According to ωB97M-V//ωB97X-D3(BJ), gaseous Ni(CO)3 (name: tricarbonylnickel) has a C 2p character of the excess-electron orbital in the relaxed anion of 65 %, an O 2p character of the excess-electron orbital in the relaxed anion of 24 %, an excess-electron orbital weight outside the occupied free-atom shells (relaxed anion) of 11 % and a r.m.s. radius of the attached electron's orbital in the geometry-optimised anion of 2.3 Å.